crystal, case, theory, shortest bond from adsorbate Cu to surface Al [Å], shortest bond from adsorbate O to surface Al [Å], shortest bond from adsorbate N to surface Al [Å], longest C-C bond length within the adsorbate [Å], longest Cu-O bond length within the adsorbate [Å], longest C-O bond length within the adsorbate [Å]
Cu(dmap)2 adsorbed on Al-terminated θ-CuAl2(001), dmap: 1-dimethylamino-2-propoxide, rev-vdW-DF2, 2.31, 1.80, 2.26, 1.54, 2.19, 1.42